DFT results

At the rVV10 level, PSnF₇ [P-1] shows a CBM effective mass of 1.18 m₀. At the r2SCAN+D3(BJ) level, Mg₃Sn₂ZnO₆ [P4mm] (under an applied pressure of 1.5 GPa) shows a CBM effective mass of 0.32 m₀. At the r2SCAN-L level, Y₃TaSe₇ [Cmcm] (remark: doubtful) shows a CBM effective mass of 0.53 m₀. At the r²SCAN level, Na₂BaBe₂F₈ [R-3m] (cell parameters taken from Na₂SrBe₂F₈) shows a CBM effective mass of 0.56 m₀. According to r2SCAN+D4, C₁₈H₁₅NO₂ [P2₁] (under an applied pressure of 1.5 GPa) has a CBM effective mass of 2.10 m₀. According to HSE, BeMg4Se5 [I-4] has a CBM effective mass of 0.20 m₀. According to GGA-PBEsol, Tl₂NbO₃F [I4mm] (-1.5% [100] uniaxial strain, lateral dimensions fixed) (remark: doubtful) has a CBM effective mass of 0.44 m₀. At the GGA-PBEsol level, Li4Ga2Al2Se3S5 [P1] shows a CBM effective mass of 0.33 m₀. According to r2SCAN+rVV10, Ge₂ZrF₈ [C2/m] (+1% axial strain in the [010] direction) (remark: doubtful: differences from other cells or methods may come from unequal k-meshes, smearings or other settings) has a CBM effective mass of 1.82 m₀. At the r²SCAN level, KAg₃CdC₆N₆ [P312] (biaxially strained by +1.5% in the (0001) plane) shows a CBM effective mass of 0.59 m₀. At the rVV10 level, C₁₂H₁₂CrO₆ [R3] (under an applied pressure of 0.5 GPa) (remark: doubtful: two programs disagree under rVV10) shows a CBM effective mass of 3.99 m₀. At the rev-vdW-DF2 level, skippenite (Bi₂Se₂Te) (+2.4% axial strain in the [0001] direction) shows a CBM effective mass of 0.12 m₀. At the r²SCAN level, Ca₂ZnWO₆ [Fm-3m] (remark: doubtful) shows a CBM effective mass of 1.77 m₀. At the GAM level, MgBe2Zn2S5 [R3m] (-1% biaxial strain in the (10-10) plane) shows a CBM effective mass of 0.31 m₀. At the rMS-RPBEl level, Lu₂HfN₂S₂ [I4/mmm] shows a CBM effective mass of 0.23 m₀. At the r2SCAN+D3(BJ) level, Ga₄TeS₃ [Pm] (+3.38% shear deformation between [100] and [010]) (remark: doubtful) shows a CBM effective mass of 0.34 m₀.